Simulation summary

We ran r2SCAN+rVV10 on a bilayer of WSiGeN4 (N-Si-N-W-N-Ge-N from the bottom) on WSiGeN4 (N-Ge-N-W-N-Si-N from the bottom) in AbBcBbA CbBaBbC stacking (sites lettered from the bottom, anions in capitals) (remark: not checked against measurements) and found that its ΔE relative to AbBcBbA BaAcAaB stacking is 50.31 meV per unit cell, its vertical separation between the closest atomic planes of neighboring layers is 3.123 angstrom, its interlayer C-mode frequency (rigid-layer approximation) is 7.6 cm^-1 and its interlayer breathing mode of rigid layers is 25.1 cm^-1.